## otherwise bare Si(001)-(2×1) strained +1.5% in plane, reaction SiH2Cl* → SiHCl* + H* (decomposition of an adsorbed fragment; the group's H moves to a surface Si atom that is two bonds from its site) at the two atoms of one dimer (Si-SiH2Cl and Si-Cl), surface cell area 2.44 nm²
RPBE//r²SCAN+rVV10 results
remark: r2SCAN+rVV10 missed its lab check on barriers; a bare dimer is flat rather than buckled in some state; a spin crossing wasn't calculated; on this stretched face a flat dimer may be lower; the reference surface relaxed to a lower form
activation barrier: 1.15 eV